First-principles data

r2SCAN gives tetragonal Ca2MgCd2 (I4/mmm, no. 139) a total solar absorptance of a smooth, flat surface of 30 %, a −Re(ε)/Im(ε) at a wavelength of 532 nm of 0.96, a R at 532 nm of 69 %, a daylight transmittance at a film thickness of 10 nm of 28 % and a ΔR between polarizations at 532 nm of 0 points.